First-principles data

Crystal, Case, Functional, Remark, "C-H bond distance, charge state 0 [Å]", Harmonic C–H stretching wavenumber in charge state 0 [cm⁻¹], "Anharmonic C–H stretching frequency, charge state 0 [cm⁻¹]", Harmonic C-D stretch wavenumber at charge state 0 [cm⁻¹], Anharmonic C–D stretching-mode wavenumber (q = 0) [cm⁻¹]
Al_Si + H near the 4H-SiC/SiO2 interface (polar faces), "5.9 Å deep in 4H-SiC, interface 1, Si-face (0001) 4H-SiC/SiO2", r2SCAN meta-GGA, one site in one model; this method missed its lab check, 1.093, 2996, 2844, 2200, 2118